Calculated properties

Q: What does r2SCAN give for FeIr4In3 (P4/mmm) (+1.2% biaxial strain in the (001) plane)?
A: The net magnetization is 0.58 μB per atom.

Task: estimate the r2SCAN result for potassium hypochromate (I-42m).
Answer: maximum local spin moment 0.938 μB and median ħω of optical transitions 6.954 eV

Q: What does PET-MAD-S 1.6 (machine-learned potential) give for HfVMo2N4 (P3m1)?
A: The ΔE<sub>f</sub> is -0.91 eV/atom.

Task: estimate the HSE06 result for ordered Cd<sub>0.75</sub>Hg<sub>0.25</sub>S<sub>0.5</sub>Te<sub>0.5</sub> (Pm).
Answer: a-axis lattice constant 7.618 Å, lattice constant b 4.405 Å, c-axis length 7.648 Å, density 5.879 g/cc, avg. NN distance r<sub>NN</sub> 2.630 Å and angle β between the conventional lattice vectors a and c 109.4 deg

Task: estimate the PBEsol result for GdPd<sub>2</sub>Ga<sub>3</sub> (P6/mmm) (on the lattice of GdPd2Al3).
Answer: net magnetization 1.18 μB per atom

Task: estimate the PBEsol result for Fe<sub>5</sub>Si (P-62m) (+1% biaxial strain in the (0001) plane).
Answer: out-of-plane strain normal to (0001) -0.683 %

Task: estimate the WC result for NiIr<sub>7</sub> (I4/mmm).
Answer: computed E<sub>gap</sub> 0.00 eV

Task: estimate the HSE06 result for NiAg3Cu4 (P2/m).
Answer: computed E<sub>gap</sub> 0.00 eV

Q: What does PBEsol give for BaCoO2 (Cmme) (+0.75% biaxial strain in the (010) plane)?
A: The a-axis lattice constant is 5.472 Å, the lattice constant b is 5.418 Å, the c-axis length is 7.716 Å, the density is 6.629 g/cc, the avg. NN distance r<sub>NN</sub> is 2.159 Å and the shortest Ba–neighbor distance in the first coordination shell is 2.657 Å.

Task: estimate the rev-vdW-DF2 result for ordered In<sub>0.875</sub>Ga<sub>0.125</sub>Te<sub>0.375</sub>Se<sub>0.625</sub> (P3m1) (+3% biaxial strain in the (0001) plane, other dimensions held).
Answer: E(ε) − E(0) 12.09 meV per atom and avg. in-plane stress (+ = tension) 1.948 GPa

Q: What does GLLB-SC give for ordered ZnS<sub>0.5</sub>Se<sub>0.25</sub>Te<sub>0.25</sub> (P3m1) (+1% uniaxial strain along [0001])?
A: The computed minimum direct band gap is 0.745 eV.

Q: What does HSE06 give for Lu<sub>3</sub>O (P6<sub>3</sub>/mcm) (+1.6% biaxial strain in the (10-10) plane, other dimensions held)?
A: The density of states within about 0.2 eV of the Fermi energy is 0.637 states/eV per atom, the E(ε) − E(0) is 5.869 meV per atom and the avg. in-plane stress (+ = tension) is 2.582 GPa.

Task: estimate the GW (G0W0 from r2SCAN) result for ordered In<sub>0.5</sub>Sc<sub>0.5</sub>BN<sub>2</sub> (P3m1).
Answer: computed minimum direct band gap 2.262 eV and median ħω of optical transitions 7.675 eV

Task: estimate the PBEsol result for V3MnGa2C2 (P3m1).
Answer: atomic volume 11.5 Å³/atom

Task: estimate the PBEsol result for Ba<sub>5</sub>Sb<sub>2</sub>OTe (P4/mmm).
Answer: electron band mass 0.18 m0

Task: estimate the r2SCAN result for ordered In<sub>0.625</sub>Al<sub>0.375</sub>P<sub>0.5</sub>Sb<sub>0.5</sub> (R3m) (+0.8% biaxial strain in the (0001) plane).
Answer: atomic volume 28.5 Å³/atom

Q: What does PBEsol give for BaSr<sub>3</sub>Pd (I4mm)?
A: The lowest zone-centre optic mode frequency (negative when imaginary) is 55.23 cm⁻¹.

Q: What does TASK give for C<sub>10</sub>H<sub>5</sub>FN<sub>2</sub> (P-1) (at 1.5 GPa)?
A: The computed minimum direct band gap is 2.624 eV.

Q: What does PBEsol give for FeCo4Ni (P6/mmm)?
A: The density of states within about 0.2 eV of the Fermi energy is 0.877 states/eV per atom, the spin polarisation of the electronic states near the Fermi level is -59.10 %, the maximum local spin moment is 2.518 μB, the orbital contribution to the magnetic moment of the most magnetic element is 0.049 μB, the VRH shear modulus G is 86.10 GPa and the Young's modulus E in the Hill approximation is 229.2 GPa.

Q: What does HSE06 give for FeRh4AuGa2 (P4/mmm)?
A: The density of states within about 0.2 eV of the Fermi energy is 0.363 states/eV per atom, the spin polarisation of the electronic states near the Fermi level is -20.70 % and the maximum local spin moment is 3.639 μB.

Task: estimate the r2SCAN result for Rb<sub>2</sub>IrBr<sub>5</sub> (P4/mmm).
Answer: density 4.535 g/cc, avg. NN distance r<sub>NN</sub> 2.797 Å, a-axis lattice constant 7.394 Å, c-axis length 5.108 Å and average Rb-site bond length (10 nearest neighbors) 3.664 Å

Task: estimate the HSE06 result for ilmenite-type cadmium metastannate (+1.2% uniaxial strain along [1-100]).
Answer: electron band mass 0.22 m0

Q: What does PBEsol give for LaScO (P4/nmm)?
A: The density is 4.511 g/cc, the avg. NN distance r<sub>NN</sub> is 2.592 Å, the a-axis lattice constant is 4.101 Å, the c-axis length is 8.748 Å and the average Sc-site bond length (4 nearest neighbors) is 3.055 Å.

Q: What does HSE06 give for BaSrPbF6 (Imm2)?
A: The computed minimum direct band gap is 6.780 eV.

Q: What does r2SCAN+SOC give for Mn3Pt (Pm-3m) (spins parallel) (remark: doubtful)?
A: The net magnetization is 2.40 μB per atom.

Q: What does PET-OMAD-S+D3(BJ) (machine-learned potential) give for C<sub>9</sub>H<sub>5</sub>N (P-1) (-0.75% biaxial strain in the (001) plane)?
A: The E(ε) − E(0) is 0.120 meV per atom and the avg. in-plane stress (+ = tension) is -0.155 GPa.

Task: estimate the PET-OMat-S (machine-learned potential) result for TaTi<sub>5</sub>Pt<sub>2</sub> (P-4m2).
Answer: B<sub>0</sub> 166 GPa

Q: What does PBEsol give for Zr6CN5 (C2/m) (+1% uniaxial strain along [010])?
A: The atomic volume is 12.0 Å³/atom.

Measurements on Pu (Im-3m) find a bulk modulus of 21 GPa (ε (bcc), 850 K).
Task: estimate the PBEsol result for ε-Pu (Im-3m) (remark: not the ground state).
Answer: B<sub>0</sub> 48 GPa

Task: estimate the PBEsol result for ordered Hf<sub>0.5</sub>Zr<sub>0.5</sub>S (Pmma).
Answer: atomic volume 16.8 Å³/atom

Q: What does CHGNet 0.3.0 (machine-learned potential) give for U<sub>2</sub>TlSe<sub>6</sub> (Immm) (+1.2% biaxial strain in the (001) plane) (remark: doubtful: it relaxed to a cell whose proportions differ from the given one's by over 8%)?
A: The E(ε) − E(0) is 0.363 meV per atom and the avg. in-plane stress (+ = tension) is 0.310 GPa.

Q: What does r2SCAN give for YHfCoGe<sub>2</sub> (I-4m2)?
A: The net magnetization is 0.21 μB per atom.